Computed values

1. ZrPtSSe3 [No. 6]: HSE06+D3 computed smallest direct gap 1.230 eV, shear modulus (Hill average) 19.80 GPa, Young's modulus (Hill average) 49.18 GPa, Poisson's ratio (Hill average) 0.242
2. In2Ga5P6Sb [R3m]: PBEsol volume 23 Å³/atom
3. KLiNb2S6 [No. 146], +2% equibiaxial strain in (10-10): PBEsol volume 26 Å³/atom
4. Sn3PbO8 [No. 6], +1% equibiaxial strain in (001): MACE-MPA-0 (machine-learned potential) energy relative to the unstrained cell 0.997 meV/atom, mean in-plane stress, positive in tension 1.204 GPa
5. Cd2Be4Se3S3 [No. 1]: r2SCAN energy of formation -0.9 eV/atom
6. Hg3Zn4Te7 [R3m], -1.5% biaxial strain in the (0001) plane: BEEF-vdW volume 33 Å³/atom
7. Mg2ZnHg9S6Te6 [Cm]: PET-OMAD-S (machine-learned potential) volume 29 Å³/atom
8. Ba2NiAs2 [No. 139]: optB88-vdW net moment 0.2 μB/atom